Calculated properties

Calculations on a neutral Al vacancy (site 1 of 4) in Ni2CuAl4 (R3m) (28-atom cell, from the pure elements) with DFT-r2SCAN yield a formation enthalpy of 1.7 eV. With DFT-r2SCAN, we obtain for a neutral phosphorus vacancy defect (VP) (site 1 of 7) in trigonal Ta₃W₂Mo₂P₇ (P3m1) (42-atom cell, chemical potentials of the pure elements) a formation enthalpy of 3.4 eV. Calculations on a neutral Ag vacancy (14-fold site) in Mg4Ag3Ge (R-3m) (32-atom cell, from the pure elements) with PET-OMAD-S (machine-learned potential) yield a formation enthalpy of 0.4 eV. With DFT-PBEsol, we obtain for neutral interstitial carbon (Cᵢ) in hexagonal BaMgAu (P6̄m2) (24-atom cell, chemical potentials of the pure elements) (remark: doubtful) a formation enthalpy of 2.1 eV. With LAK, we obtain for a neutral oxygen vacancy defect (VO) in trigonal CdGeTeO₆ (P312) (27-atom cell, chemical potentials of the pure elements) (remark: doubtful: it includes the strain energy of another functional's geometry) a formation enthalpy of 3.3 eV. With MACE-MPA-0+D3(BJ) (machine-learned potential), we obtain for a neutral native aluminum interstitial (Alᵢ) in monoclinic Ga₃Al₃P₄As₂ (Pm) (24-atom cell, chemical potentials of the pure elements) a formation enthalpy of 2.2 eV. Calculations on a neutral Mn vacancy in MnCo4In (F-43m) (24-atom cell, from the pure elements) with DFT-r2SCAN yield a formation enthalpy of 2.1 eV. With TM, we obtain for a neutral Y vacancy (site 1 of 2) in Y2HfZrN4 (P2/m) (64-atom cell, from the pure elements) (remark: doubtful: it includes the strain energy of another functional's geometry) a formation enthalpy of 3.3 eV. With DFT-HSE06, we obtain for a neutral lanthanum vacancy defect (VLa) in hexagonal La₃CrAlS₇ (P6₃) (24-atom cell, chemical potentials of the pure elements) (remark: doubtful: it includes the strain energy of another functional's geometry) a formation enthalpy of 7.3 eV. With HSE06+D3(BJ), we obtain for a neutral selenium vacancy defect (VSe) (site 1 of 4) in monoclinic ordered PtS₀.₅SeTe₀.₅ (Pm) (24-atom cell, chemical potentials of the pure elements) (remark: doubtful: it includes the strain energy of another functional's geometry) a formation enthalpy of 2.7 eV. With WC, we obtain for a neutral calcium-on-palladium antisite defect (CaPd) (4-fold site) in tetragonal Ca₂PtPd₃Si₄ (P4̄m2) (40-atom cell, chemical potentials of the pure elements) (remark: doubtful: it includes the strain energy of another functional's geometry) a formation enthalpy of 1.6 eV. Calculations on a neutral silver vacancy defect (VAg) (next to 3 P) in hexagonal ordered EuAgP₀.₅As₀.₅ (P6̄m2) (24-atom cell, chemical potentials of the pure elements) with MACE-MPA-0 (machine-learned potential) yield a formation enthalpy of 0.1 eV.